1. B6Er2Rh9 (P6/mmm): r2SCAN (remark: 4f moments left out) net moment 0.0 μB per atom